{"compound": "cubic AlSb", "system": "Co atom occupying an Al lattice site, q = -1, 2S = 3, no scattering by free electrons or holes", "method": "r2SCAN + T-matrix and Boltzmann transport", "remark": "this method missed its lab check on dopants that give free carriers; the defect's scattering is probably a little low; leaves out scattering by the defect's spin or reorientation", "threshold defect concentration (lowering the lattice thermal conductivity at 300 K by 10%) [cm⁻³]": 2.3e+19, "threshold defect concentration (lowering the lattice thermal conductivity at 300 K by 50%) [cm⁻³]": 3e+20}
{"compound": "P21/c monoclinic phase of HfO2 with Be dopants at 3.12% of cation sites and charge-neutralizing O vacancies at 1.56% of sites", "system": "epitaxially strained to the (111) plane of the polar phase at -2% biaxial strain, in its own lowest-energy orientation, single Hf31BeO63 SQS", "method": "r2SCAN", "remark": "not checked against measurements; the monoclinic phase is strongly distorted", "energy relative to the polar Pca21 film [meV per formula unit]": -24.7}
{"compound": "gaseous Nb(tBu)F4", "system": "name: (tert-butyl)tetrafluoroniobium", "method": "binary-encounter-Bethe (BEB) theory on G0W0 levels//ωB97X-D3(BJ)", "remark": "not checked against measurements", "total electron-impact ionization cross section at 12 eV [Å²]": 0.195, "total electron-impact ionization cross section at 15 eV [Å²]": 1.06, "total electron-impact ionization cross section at 20 eV [Å²]": 4.82, "total electron-impact ionization cross section at 30 eV [Å²]": 11.2, "total electron-impact ionization cross section at 50 eV [Å²]": 17.1, "total electron-impact ionization cross section at 70 eV [Å²]": 19.2}
{"compound": "rhombohedral LaAlO3", "system": "Al-site vacancy complexed with a N atom occupying an O lattice site, charge +2, C1 symmetry, local vibrational mode: the 3rd highest of 3 found about its light atoms", "method": "RPBE at r2SCAN's lattice", "remark": "its lab check passed, but had no case like this", "harmonic wavenumber [cm-1]": 792}
{"compound": "ferroelectric Pca2_1 ZrO2(001) film sandwiched between Ti-terminated TiN(111) electrodes under short-circuit conditions", "system": "8 cation planes thick, rock-salt TiN strained to fit the film, abrupt single-domain model, polarization counted from cubic fluorite, with 1/2 O added for each outermost cation at its top interface, polarized toward the top interface, at the interface that the polarization points toward", "method": "r2SCAN+rVV10", "remark": "not checked against measurements; the film reconstructed here", "distance from the film's outermost cations to the electrode's first plane [Å]": 2.70, "buckling of the electrode's first plane [Å]": 0.34, "Bader charge of the nearer half of the electrode [e/nm²]": 8.70, "mean Bader charge of the film's outermost O [e]": -1.41, "greatest height of the film's O beyond its outermost cations [Å]": 1.58}
{"compound": "amorphous mixed oxide of indium, gallium and zinc in the atomic proportions 10:1:1", "system": "O atom (bonded to 3 In; 2.81 Å from the defect) at an O vacancy holding one H (charge -1; as H on metal; the missing O was bonded to 3 In; nearest metals In at 1.8 Å, In at 2.2 Å, In at 2.2 Å, In at 2.9 Å and In at 3.6 Å)", "method": "LAK on r2SCAN geometries", "remark": "such values missed their lab check; a learned potential made the glass; it may ionize in a larger cell; metals trap two of the electrons, and in HSE06 such forms are almost never as stable as charge +1", "quadrupole coupling C_Q of ¹⁷O [MHz]": 5.55}
{"compound": "sphalerite-type CdTe", "system": "interstitial H atom complexed with a P atom occupying a Te lattice site, charge 0, atom: P with 1 H at 1.43 Å and 3 Cd at 2.54 Å, part of the defect", "method": "PBEsol ΔSCF on r2SCAN geometries", "remark": "such values missed their lab check, which had only other elements", "core-level P 2p binding-energy shift (relative to P on Te's site at charge -1) [eV]": 0.90}
{"compound": "clean Si0.5Ge0.5(100)-p(2×2) with asymmetric dimers after uptake of 19.6 O/nm²", "system": "A = 1.23 nm² per surface cell", "method": "r2SCAN+rVV10", "remark": "a rebuilt layer, which a real surface needn't reach; one random arrangement of the alloy", "mean Bader charge before the modification (surface Ge bonded to 1 O of the added atoms) [e]": -0.13, "mean Bader charge after the modification (surface Ge bonded to 1 O of the added atoms) [e]": 0.63, "mean length of the intact back bonds to Ge before the modification (surface Ge bonded to 1 O of the added atoms) [Å]": 2.499, "mean length of the intact back bonds to Ge after the modification (surface Ge bonded to 1 O of the added atoms) [Å]": 2.476}
{"compound": "Ta2AlC", "space_group": "P6_3/mmc, hexagonal", "system": "interstitial Nb atom", "method": "r2SCAN", "remark": "not checked against measurements; it pushes an atom of Al off its site", "solution energy (against bulk Nb) [eV]": 2.71}
{"compound": "V_N–F complex near the Si3N4/polar GaN interface", "system": "depth 5.1 Å in a-Si3N4 from interface 1 with the Ga face (0001) of GaN", "method": "HSE06", "remark": "one site in one model", "net spin moment (charge state +2) [μB]": 0.00, "length of the F atom's shortest bond, to Si (charge state +2) [Å]": 1.600, "intrinsic atomic orbital (IAO) charge of the F atom (charge state +2) [e]": -0.53}
{"compound": "an O vacancy with added H near the interface of monoclinic HfO2(001) on amorphous SiO2", "system": "5.9 Å into the monoclinic HfO2 from interface 1", "method": "TASK", "remark": "one site in one model; includes a wider rearrangement of the stack; its depth differs with its charge; the same calculation in HSE06 missed its lab check", "transition level above valence band of monoclinic HfO2 (+1/-1) [eV]": 4.86}
{"compound": "self-trapped holes (a peroxide at charge +2) in amorphous Ga-Zn oxide (Ga:Zn = 2:1)", "system": "EF at E_CBM, compared with the undefected film", "method": "HSE06 (relaxed in HSE06)", "remark": "a learned potential made the glass; not checked against measurements, and a related check on crystals missed", "standard deviation over sites at the top of the valence band of the formation energy (charge +2) [eV]": 0.31, "standard deviation over sites at the top of the valence band of the formation energy (charge +1) [eV]": 0.20}
{"compound": "isolated Ni adatom on a freestanding 2H-phase WS2 monolayer biaxially stretched by 2%", "method": "r2SCAN+rVV10", "most stable charge with Fermi level in mid gap [e]": 0.00}
{"compound": "a-SiC:H with 42 at.% H (modeled as Si40C44H60)", "system": "reaction Si-C + CH3OH → Si-OCH3 + H-C of one molecule with one Si-C bond, 1.91 Å Si–C bond, the one site taken for a low TS, attacked Si neighbours 1 H and 3 C, leaving C neighbours 1 H and 3 Si, 101°, 103° and 131° to the bond", "method": "rev-vdW-DF2 on r2SCAN+rVV10 geometries", "remark": "barely checked against measurements; the glass is a bond-switching model; probably about 0.2 eV too low, to judge by coupled cluster on molecules", "transition-state energy (relative to the free gas and the empty glass) [eV]": 1.41, "activation barrier (from the molecule's lowest state beside the bond) [eV]": 0.99}
{"compound": "bare Al(111)", "system": "ordered monolayer of the carboxylic acid C13H23F3O2 (R-COOH → RCOO* + ½ H2, R = 12,12,12-trifluorododecyl), 4.15 molecules per nm², 2 per cell", "method": "r2SCAN+rVV10 on rev-vdW-DF2 geometries", "remark": "not checked against measurements; a thicker slab binds a little more weakly", "reaction energy per molecule (from the uncoated surface and the gas, negative if favourable) [eV]": -2.78}
{"compound": "protonolysis reaction RhCl3(g) + CH3CH2OH(g) → Rh(CH3CH2O)Cl2(g) + HCl(g)", "method": "collision-limit rate theory on ωB97M-V//ωB97X-D3(BJ)", "remark": "this method missed its lab check on rates; no saddle was found, and the real rate may be far lower; a ground state's spin is unsure", "log10 of an upper bound on the reaction probability per collision (100 °C, high-pressure limit)": -2.7, "log10 of an upper bound on the reaction probability per collision (200 °C, high-pressure limit)": -2.3, "log10 of an upper bound on the reaction probability per collision (300 °C, high-pressure limit)": -2.1, "log10 of an upper bound on the reaction probability per collision (400 °C, high-pressure limit)": -2.0}
{"compound": "individual Mg atom on an uncovered TiN(100) substrate", "method": "transition-state theory on r2SCAN+rVV10", "remark": "this method missed its lab check on barriers; the program warned about an electronic state", "rate per path of hopping in the easiest direction (25 °C) [s⁻¹]": 2.4e+07, "rate per path of hopping in the easiest direction (100 °C) [s⁻¹]": 3e+08, "rate per path of hopping in the easiest direction (250 °C) [s⁻¹]": 5.6e+09, "rate per path of hopping in the easiest direction (400 °C) [s⁻¹]": 2.8e+10}
{"compound": "reaction Nb(CH3O)5(g) + SiH3N(CH3)2(g) → Nb(N(CH3)2)(CH3O)4(g) + SiH3OCH3(g) (ligand exchange)", "method": "r2SCAN-D4//ωB97X-D3(BJ)", "remark": "not checked against measurements", "reaction enthalpy at 298 K [kJ/mol]": 8.2}
{"compound": "CdS", "space_group": "F-43m, cubic", "system": "(111) cleavage", "method": "r2SCAN", "remark": "this method missed its lab check; may depend on the slab's thickness; leaves out plastic flow and lattice trapping", "Griffith mode-I fracture toughness (lowest over the crack front's directions) [MPa m^0.5]": 0.259, "Griffith mode-I fracture toughness (highest over the crack front's directions) [MPa m^0.5]": 0.267}
{"compound": "Si(100)-(2×1), with one OH and one H on each dimer, and every OH on the same side of the row", "system": "C atom (in a molecule with no bond to the surface; bonded to H, C and N; C-C 1.37 Å, C-N 1.38 Å) of intact adsorbed imidazole, coverage 0.85 per nm²", "method": "r2SCAN on r2SCAN+rVV10 geometries", "remark": "the surface is metastable, as it has a lower form", "Bader charge of C (ground state) [e]": 0.59, "Bader charge of C (with the core hole, counting its charge) [e]": -0.76, "adsorbate's gain of Bader electrons with the core hole (which overstates the charge transfer)": 0.09}
{"compound": "ferroelectric Pca2_1 Hf0.5Zr0.5O2(001) film sandwiched between Ti-terminated TiN(111) electrodes under short-circuit conditions", "system": "8 cation planes thick, ordered alloy, rock-salt TiN strained to fit the film, abrupt single-domain model, polarization counted from cubic fluorite, with 1/2 O removed and 1/2 F added for each outermost cation at its top interface, polarized away from the top interface, planes counted from the interface that the polarization points away from", "method": "r2SCAN+rVV10", "remark": "not checked against measurements; the film became distorted at an interface", "mean cation Bader charge in cation plane 7 [e]": 2.54, "mean cation Bader charge in cation plane 8 [e]": 1.96}
{"compound": "Al(C2H5)3 adsorbed on an aluminum-terminated RuAl(100) slab precovered with 5.6 chlorine atoms per nm²", "system": "lateral cell area: 1.07 nm²", "method": "rev-vdW-DF2", "remark": "this method missed its lab check on clean surfaces; the search may have missed a lower arrangement of the layer", "adsorption energy (negative if bound) [eV]": -1.76}
{"compound": "V-doped 2H-WS2 (P63/mmc) with 3.12% of W sites substituted (5.7×10²⁰ cm⁻³)", "system": "non-SOC calculation, bulk layered phase, ordered array of charge-neutral dopants, undoped lattice constants from r2SCAN+rVV10", "method": "r2SCAN on r2SCAN+rVV10 geometries", "remark": "not checked against measurements", "shift of the valence band edge on doping (aligned at the host's cores) [eV]": 0.073, "spectral weight kept by the valence band edge [%]": 97, "share of the valence band edge on V [%]": 6.4, "shift of the conduction band edge on doping (aligned at the host's cores) [eV]": 0.031, "spectral weight kept by the conduction band edge [%]": 99, "share of the conduction band edge on V [%]": 3.1}
{"compound": "CoAl", "space_group": "Pm-3m, cubic", "system": "under (123)[11-1] shear, all other stress components relaxed", "method": "r2SCAN", "remark": "this method missed its lab check; run without spin, though a magnetic state lies lower at the highest stress", "ideal shear strength (first peak of the true stress) [GPa]": 20.5, "ratio of the ideal strength to the shear modulus": 0.165}
{"compound": "SiH3Cl(ads) → SiH3(ads) + Cl(ads) on WSi2(112) (tetragonal, Si termination, W precoverage 18.5 nm⁻²)", "system": "lateral cell area: 1.24 nm²", "method": "RPBE//rev-vdW-DF2", "remark": "an adsorbed state may be short-lived; the layer is metastable; no saddle, as the path falls straight to the products; a reactant or product has no intact minimum", "energy of the proposed path's top above the separately adsorbed products [eV]": 1.57}
{"compound": "interstitial H in amorphous In-Si oxide (In:Si = 5:1)", "system": "155-atom sample no. 1", "method": "r2SCAN", "remark": "a learned potential made the glass; the activation energy is too high, to judge by measurements on In-Ga-Zn oxides", "long-range migration barrier from the deepest site (charge +1) [eV]": 1.21}
{"compound": "elementary step CHCHCCHCH* + * → CHCHCCHC* + H* on NiAl(100) with Al termination", "method": "optB88-vdW//rev-vdW-DF2", "remark": "not checked against measurements", "reaction energy (each species adsorbed separately) [eV]": 0.89}
{"compound": "the reaction Si2Cl6* → SiCl2SiCl3* + Cl* on Si-terminated ZrSi2(021) (axes c < a < b)", "method": "rev-vdW-DF2", "remark": "this method missed its lab check; an adsorbed state has a lower form, perhaps behind a barrier; DFT didn't follow the whole path", "activation barrier from the adsorbed reactant [eV]": 0.19}
{"compound": "the gas-phase protolysis InF3 + CH3C(O)OH → In(CH3C(O)O)F2 + HF", "method": "transition-state theory with Eckart tunneling on PBE0-D3(BJ)//ωB97X-D3(BJ)", "remark": "the same calculation in ωB97M-V missed its lab check on rates; in ωB97M-V at 300 °C it's limited by collisions, so only an upper bound; overstated, as the saddle lies below the reactants", "log10 of the rate constant in cm³ molecule⁻¹ s⁻¹ (100 °C, high-pressure limit)": -9.5, "log10 of the rate constant in cm³ molecule⁻¹ s⁻¹ (200 °C, high-pressure limit)": -9.4, "log10 of the rate constant in cm³ molecule⁻¹ s⁻¹ (300 °C, high-pressure limit)": -9.4, "log10 of the rate constant in cm³ molecule⁻¹ s⁻¹ (400 °C, high-pressure limit)": -9.4}
{"compound": "3C-SiC", "space_group": "F-43m, cubic", "system": "B atom occupying a C lattice site complexed with an Al atom occupying a Si lattice site, global-minimum configuration found for each charge state", "method": "HSE06", "remark": "not checked against measurements", "relaxation volume (charge 0) [Å³]": 8.3, "slope of the formation energy with tensile biaxial strain in the (001) plane (charge 0) [meV/%]": -160, "slope of the formation energy with tensile strain under uniaxial stress along [110] (charge 0, minimum over orientations) [meV/%]": -130, "slope of the formation energy with tensile strain under uniaxial stress along [110] (charge 0, maximum over orientations) [meV/%]": -39}
{"compound": "GaP", "space_group": "F-43m, cubic", "system": "Ga recoil, 144-atom simulation box at 0 K, individual trajectory at recoil energy 13.1 eV, 4 bonded P neighbours, impulse along [-1 1 0.2] at 43° to the direction towards one of them, Ga atom 3.8 Å forward along the recoil axis and 0.5 Å off it", "method": "r2SCAN molecular dynamics", "distance of the struck atom from its site (at 59.57 fs) [Å]": 2.55, "distance of the struck atom from its site (at 88.94 fs) [Å]": 3.06, "distance of the struck atom from its site (at 130.65 fs) [Å]": 3.54, "distance of the struck atom from its site (at 196.67 fs) [Å]": 3.94, "distance of the struck atom from its site (at 290.58 fs) [Å]": 4.21, "distance of the struck atom from its site (at 436.68 fs) [Å]": 4.87}
{"compound": "Re3 cluster on Rh(111)", "system": "unreacted on the surface", "method": "PBEsol", "remark": "the same calculation in r2SCAN+rVV10 missed its lab check", "energy of the heaped or upright form less the flat-lying form [eV]": 2.20}